Calculated properties

harmonic transition-state theory on rev-vdW-DF2 gives the elementary step MoBr4(ads) + Si(ads) → MoBr3(ads) + SiBr(ads) on Si-terminated Mo3Si(110) at a precoverage of 17.7 Si nm⁻² (1.35 nm² surface supercell) (remark: this method missed its lab check on clean surfaces' barriers; the surface itself rearranges; an adsorbed state may be short-lived; the barrier may be too high, as the path starts above the reactants' lowest state; the search may have missed a lower arrangement of the layer; a lower path, on which other bonds change too, may exist; the barrier may be too low, as DFT didn't follow the whole path; DFT didn't follow the whole path) a log10 k_b (s⁻¹ per site, unit coverages) at 300 °C of -8.2.
r2SCAN+rVV10 predicts that the etch step XeF2(g) → F (held as an anion, near the surface but with no covalent bond to it) + F (on 3 Mo) + Xe (near the surface, with no covalent bond to it) (XeF2 breaking its Xe-F bond) on monolayer MoS2, with one top S in 16 missing (1.40 nm² cell) has a ZPE correction to ΔE_rxn (product relative to separated reactants) of -0.01 eV.
ωB97X-D3(BJ) gives the TS of the ligand exchange MoH3Cl2(g) + SiH4(g) → MoH4Cl(g) + SiH3Cl(g) (on the doublet potential energy surface) an interatomic distance R(Mo-Cl) of the cleaving bond of 2.45 Å, a Mo-Cl Mayer bond order (breaking bond) of 0.51, an interatomic distance R(Si-H) of the cleaving bond of 1.90 Å, a Si-H Mayer bond order (breaking bond) of 0.26, an interatomic distance R(Mo-H) of the incipient bond of 1.71 Å and a Mo–H Mayer bond order (forming bond) of 0.65.
transition-state theory on r2SCAN+rVV10 gives the reaction Si-O + HBr → Si-Br + H-O of one molecule with one Si-O bond in fluorosilicate glass (SiOF) with 7% F (modelled as Si36F8O68) (at one 1.62 Å bond picked for a low transition state, with the attacked Si bonded to 1 F and 3 O, and the leaving O to 2 Si at an angle of 122° to the bond) (remark: not checked against measurements; the glass is a bond-switching model; rough, as the saddle's unstable mode wasn't resolved; the attacked bond doesn't fully break; no tunnelling or back reaction) a log10 of the pre-exponential factor in s⁻¹ at 900 °C, including the zero-point contribution of 11.4.
G0W0@r2SCAN + r2SCAN relaxation energies predicts that Ru on Ti's site in rhombohedral BaTiO3 (R3m) (remark: less sure for a partly filled d or f shell; a charge may not be stable; the host's gap is unsure; a doubtful quasiparticle; not converged with the cell's size; not checked against measurements) has a (3+/4+) charge transition level above the VBM of 0.24 eV.
DFT-LDA gives planar-constrained hexagonal h-ZnO with 8.33% of the cations replaced by Be (in-plane cell vectors of the wurtzite phase's (0001) plane scaled by +2% biaxial strain, one special quasi-random Zn44Be4O48 cell) (remark: not checked against measurements) an energy relative to the wurtzite film of 179.3 meV per formula unit.
HSE gives the P_Al defect in AlN (net magnetization 1 μB (q = -3), 0 μB (q = -4)) (remark: one charge is never the lowest (negative U); an unsure charge correction; such values missed their lab check) a relaxation energy in charge state -3, from the equilibrium geometry of charge state -4 of 0.84 eV, a Huang–Rhys S of the final charge state -3 after a vertical transition at the geometry of charge state -4 of 15, an effective phonon energy ħΩ in charge state -3, along the -3/-4 configuration coordinate of 49 meV, a relaxation energy in charge state -4, from the equilibrium geometry of charge state -3 of 0.90 eV, a Huang–Rhys S of the final charge state -4 after a vertical transition at the geometry of charge state -3 of 16 and an effective phonon energy ħΩ in charge state -4, along the -3/-4 configuration coordinate of 50 meV.
r2SCAN+rVV10 with HSE06 band edges gives the In_Sb defect in BiSbTe3 (P2/m, monoclinic) (ordered compound, μ_i set to the pure elements) (remark: an unsure finite-size correction; not checked against measurements) an energy of defect formation with the Fermi level at the gap centre of -0.54 eV and a thermodynamically stable charge state at E_F = E_VBM + E_g/2 of 0.00 e.
HSEsol predicts that a nearest-neighbor Al_Si–F_O pair in HfSiO4 (I41/amd, tetragonal) (lowest-energy configuration for each charge state) (remark: the supercell may bias an open shell's anisotropy; not checked against measurements) has a minimum principal component of the elastic dipole tensor, charge state +1, Fermi level at the valence band maximum (positive for expansion) of 4.8 eV, an intermediate principal value of the force dipole tensor (elastic dipole, positive for dilation of the crystal) in the +1 charge state, E_F at the valence band top of 6.0 eV and a most positive principal value of the elastic dipole tensor for charge state +1, Fermi level pinned at the VBM (positive for an expansive defect) of 12.9 eV.
HSE06 on r2SCAN geometries predicts that a Ga atom (bonded to 4 O; 3.19 Å from the defect) at an O vacancy (charge 0; the missing O was bonded to 3 Ga; nearest metals Ga at 1.6 Å, Ga at 1.7 Å, Ga at 2.3 Å, Ga at 3.2 Å and Ga at 3.3 Å) in amorphous ternary oxide containing gallium and zinc in a mole ratio of 5 to 1 (remark: such values missed their lab check; a learned potential made the glass; includes a lasting rearrangement of the glass) has a ⁷¹Ga NMR quadrupolar coupling parameter C_Q of -12.8 MHz.
LC-ωPBE-D3(BJ)/SMD//B3LYP-D4 gives the cleavage of the Ge–Si bond by HF in water for the Ge(SiH3)(OH)2-SiH3 cluster model of SiGe (2 additional explicit water molecules, 1 M etchant, direct pathway without adduct formation) (remark: this method missed its lab check) a relative Gibbs energy of the pre-reactive complex (25 °C, separated reactants as zero) of 21.3 kJ/mol, a Gibbs energy of the first transition state relative to the separated reactants (Ge-F forms, Ge-Si breaks and 2 H transfers, 25 °C) of 174.0 kJ/mol, a ΔG of the intermediate vs. separated reactants (bond broken, new group bound to the center, 25 °C) of 159.6 kJ/mol, a Gibbs energy ΔG at 25 °C of transition state 2 (2 hydrogen transfers) referenced to infinitely separated reactants of 158.8 kJ/mol and a ΔG(separated reactants → product complex) at 25 °C of -12.4 kJ/mol.
rev-vdW-DF2 predicts that the step AlH(CH3)I* → AlHI* + CH3* on the θ phase of CuAl2, (101) facet, Al/Cu-terminated has an Al-C separation at the saddle point for the dissociating bond of 2.48 Å, a TS imaginary mode frequency with a frozen slab (absolute value) of 74 cm⁻¹, a Q_ads^TS (Bader, net) of -0.37 e and an E_ZPE(TS) − E_ZPE(IS) of -0.03 eV.
r²SCAN predicts that a Zn atom (bonded to 4 O; 3.40 Å from the defect) at interstitial H (charge -1; as H on metal; nearest metals Ga at 1.6 Å, Ga at 2.0 Å, Ga at 2.5 Å, Ga at 3.1 Å and Zn at 3.4 Å) in amorphous Ga-Zn oxide (Ga:Zn = 2:1) (remark: not checked against measurements; a learned potential made the glass; usually not the lowest form at this charge; without the cell's charged background, about 0.2 eV higher per unit of positive charge; with the core hole its sign may differ) has a Zn 1s XPS binding energy shift (initial-state approximation) referenced to the mean of all Zn sites in the defect-free film of 0.08 eV and an initial-state ΔBE(Zn 1s) vs. the same atom without the defect of -0.28 eV.
CCSD(T) with measured sublimation enthalpies and rev-vdW-DF2's formation energy of the solid gives the reaction Ru(chd)(CO)3(g) + AlH(CH3)2(g) → RuAl(s) + 1/2 chd(g) + 1/2 C6H6(g) + 3 CO(g) + 2 CH4(g) (chd: 1,3-cyclohexadiene) a heat of reaction at 298 K (ΔH) of -1.17 eV.
r2SCAN+rVV10 predicts that an isolated TiO2(001) slab of 6 cation planes built from the α-PbO2-like Pbcn phase (indices based on a 4.5 × 5.5 × 4.9 Å unit cell, 2×1 supercell, coverage of 3 H2O per 50 Å² on each side) (remark: this method missed its lab check) has a surface formation energy (mean of both faces, relative to the crystal and free H2O at 0 K) of 0.14 J/m² and a binding energy per adsorbed H2O relative to the pristine film (negative for favorable binding) of -1.451 eV.
rev-vdW-DF2 predicts that a parallel bilayer of CdI2-type ZnBr2 on PtSe2 sliding from AbC AbC to AbC BcA stacking (stacking listed bottom to top, anions in uppercase, layers strained to a common in-plane lattice constant) (remark: not checked against measurements) has a unit cell length a of 3.725 Å, a change in electrostatic potential difference across the slab (vacuum above minus vacuum below) of -65.9 mV and a switchable out-of-plane polarization P_2D (half the absolute change in dipole per area) of 0.292 pC/m.
r2SCAN with a full core hole predicts that an O atom (neighbours Ga at 1.85 Å (which has 4 O), Ga at 1.88 Å (4 O), Ga at 1.91 Å (4 O)) in amorphous Ga-Zn oxide (Ga:Zn = 1:1) (defect-free, quenched sample 7, 1 eV broadening, energy scale calibrated to ZnO's measured peak) (remark: not checked against measurements; a learned potential made the glass) has a σ_peak (O K-edge absorption, 1st of 3 peaks) of 1.28 Mb, a X-ray absorption cross-section σ at the 2nd of 3 O K-edge peaks of 1.29 Mb and an O K-edge absorption cross section at the 3rd of 3 peaks of 0.35 Mb.
HSE06 at r2SCAN's lattice gives a nearest-neighbor Ag_Zn–Na_Zn pair in ZnO (charge state 0, Cs symmetry) an interatomic distance d_Na–O from the defect Na, averaged over 4 adjacent O atoms of 2.188 Å.
r2SCAN+rVV10 gives cation-codoped polar orthorhombic HfO2 containing La (6.25% of cation sites) and Nb (6.25% of cation sites) ((001) film biaxially strained by +2%, one Hf28La2Nb2O64 SQS, P reversal in 32 f.u., lowest path found, path unconstrained) a transition-state volume per cation of 35.03 Å3 and a calculated electronic band gap (at the transition state) of 3.61 eV.
r2SCAN+rVV10 gives the reaction Si2H6(g) → SiH3* + SiH3* (dissociative adsorption; SiH3 goes to the Sb atom and SiH3 to the Ga atom) at two bonded surface atoms (bare Ga and bare Sb) on clean GaSb(110) (1.58 nm² cell) (remark: this method missed its lab check on barriers) a surface reaction barrier from the adsorbed reactant, E_act of 1.56 eV, a saddle-point energy relative to the separated reactants of 1.00 eV, a reverse barrier of 1.85 eV and a max(E_j − E_i) over all states i and later states j of the reaction path of 1.56 eV.
rev-vdW-DF2 on r2SCAN+rVV10 geometries gives the reaction Si-O + NH3 → Si-NH2 + H-O of one molecule with one Si-O bond in SiO2 (amorphous, low density) (for one representative 1.63 Å Si–O bond, attacked Si coordinated by 4 O, leaving O by 2 Si, Si–O–Si angle 127°) (remark: not checked against measurements; the glass is a bond-switching model; other bonds change too) a pre-reactive complex energy relative to the separated reactants (free molecule and empty glass) of -0.53 eV.
r2SCAN molecular dynamics gives the recoil ejection of Cl from the surface of reconstructed OH-terminated amorphous InGaZnO4 surface with 1.7 HCl/nm² added (single trajectory, topmost Cl bonded to 1 surface Ga atom and given 5.369 eV of kinetic energy along the outward normal, 1.16 nm² supercell, T = 0 K) (remark: a learned potential made the glass) a restoring force on Cl at 10.3 fs of 2.26 eV/Å, a restoring force on Cl at 20.8 fs of 2.23 eV/Å, a restoring force on Cl at 32.8 fs of 1.81 eV/Å, a restoring force on Cl at 47.8 fs of 1.36 eV/Å, a restoring force on Cl at 65.8 fs of 0.73 eV/Å and a restoring force on Cl at 86.8 fs of 0.41 eV/Å.
GGA-PBEsol gives the band of the torsion of OH bonded to Ga (the 2nd highest in wavenumber of 3 such; one mode per cell) at the reacting site after the step O-H* + MoO2Cl2 → O-MoO2Cl* + HCl on GaAs(110) with 1 ML OH atop surface Ga and 1 ML H atop surface As (one per site) (1.4 nm² supercell) (remark: not checked against measurements; the product may have lower forms) a per-cell infrared absorption intensity for light polarized normal to the surface of 17 km/mol.
r2SCAN+rVV10//rev-vdW-DF2 predicts that *CH3CH + *O → *CH3C + *OH on Rh(100) (remark: the same calculation in rev-vdW-DF2 missed its lab check) has an activation energy relative to the separately adsorbed reactants of 0.80 eV.
r2SCAN+rVV10 gives a single Ni adatom at a B step (with a triangular microfacet) of Cu(111) an energy change for attachment to the step from the lower terrace, relative to the terrace site of -0.776 eV.
LC-ωPBE-D3(BJ)/SMD//B3LYP-D4 gives the aqueous reaction in which water splits the Si-O bond of the Al-silicate cluster SiF3-OAl(OH)2(H2O) (microsolvated by 3 additional waters, in pure water, associative channel) (remark: this method missed its lab check; includes the metal's uptake of water; the metal may hold too few waters; forms with a further bridge, which can be much lower, were left out) a ΔG(separated reactants → product complex) at 25 °C of 3.9 kJ/mol.
LC-ωPBE-D3(BJ)/SMD//B3LYP-D4 predicts that the H3O⁺-assisted cleavage of the Si–N bond of Si(NH2)2(OH)-NHSiH3 (a Si3N4 model cluster) by H3PO4 in water (3 more waters included explicitly, 1 mol dm⁻³ etchant with its components already associated, proceeds associatively) (remark: this method missed its lab check; no saddle was found, so a constrained structure stands in for it) has a fourth transition-state free energy with respect to infinitely separated reactants (silicon–nitrogen bond cleavage, 25 °C) of -41.6 kJ/mol.
PBEsol on r2SCAN geometries predicts that interstitial Co in amorphous TeO2 (+2 charge state, Fermi level at the middle of the gap, averaged over supercells using the most stable site in each) (remark: not checked against measurements; a learned potential made the glass) has a solution energy with bulk cobalt as the reference state of 0.51 eV and an E_sol vs. isolated Co atom of -5.31 eV.
ωB97X-D3(BJ) gives the gas-phase amidinate-transfer reaction Cu(iPr-amd) + AlI3 → CuI + Al(iPr-amd)I2 (iPr-amd: N,N'-diisopropylacetamidinate) a ΔS of reaction at 1 bar and 298 K of -24.2 J/(mol K) and a zero-point energy correction to the reaction enthalpy of 5.0 kJ/mol.
r2SCAN+rVV10 gives the band of the umbrella of CH3 bonded to Si (3 modes per cell) at the reacting site after the step Si-H* + SiMe3(NMe2) → Si-SiMe3* + HNMe2 on hydrogen-terminated silicon (100)-(2×1) with one hydrogen atom at each end of every dimer (1.2 nm² supercell) (remark: not checked against measurements; the product may have lower forms) a per-cell infrared absorption intensity for light polarized normal to the surface of 7.3 km/mol.
harmonic transition-state theory on rev-vdW-DF2 predicts that the reaction Ti(C6H6)2* → Ti(cyclo[CCHCHCHCHCH])(C6H6)* + H* on Si-terminated C54-TiSi2(111) precovered with 1.7 C6H6 per nm² (1.82 nm² surface supercell) (remark: this method missed its lab check on clean surfaces' barriers; the barrier may be too low, as DFT didn't follow the whole path; any barrier to entering the layer is left out; may be too fast, as any rise to the separated fragments isn't counted) has a log10(s_r) at 300 °C, with s_r the reactive sticking coefficient without blocking by the layer of -0.1.
HSE06 on r2SCAN geometries gives a Zn atom (bonded to 4 O at 1.92 to 2.00 Å) (the higher in coupling of 2 such) in amorphous ternary oxide containing indium and zinc in a mole ratio of 1 to 5 (non-defective cell, melt-quench realization 5) (remark: such values missed their lab check; a learned potential made the glass) a ⁶⁷Zn C_Q of 12.6 MHz.